Simulation summary

We ran DFT-PBEsol on hexagonal Ag3 Rh1 (P-6m2, No. 187) (on the lattice of Ru3Rh) and found that its density of states within about 0.2 eV of the Fermi level is 0.675 states/eV per atom and its mean Fermi velocity is 4.644 10⁵ m/s. We ran DFT-r2SCAN on sudburyite (PdSb) (P63/mmc) (+3% biaxial strain in the (0001) plane) and found that its density of states within about 0.2 eV of the Fermi level is 0.489 states/eV per atom, its mean Fermi velocity is 7.731 10⁵ m/s, its Drude plasma energy (mean over directions) is 6.731 eV, its Drude plasma energy (in the basal plane) is 6.865 eV, its Drude plasma energy (along c) is 6.455 eV and its resistivity times mean free path, ρλ (mean over directions) is 10.03 10⁻¹⁶ Ω m². When Pt2Ga3 (P-3m1) is calculated with PW91, the density of states within about 0.2 eV of the Fermi level is 0.232 states/eV per atom. When tetragonal Si2 V1 Zr1 (P4/mmm, No. 123) is calculated with PW91, the density of states within about 0.2 eV of the Fermi level is 0.757 states/eV per atom and the mean Fermi velocity is 2.943 10⁵ m/s.